Calculated properties

Eu₂BiH (P4/nmm)
functional: r2SCAN+rVV10
sizes of spin moments (with spin-orbit coupling, Eu): 6.64 μB
net spin moment (with spin-orbit coupling): 13.98 μB per formula unit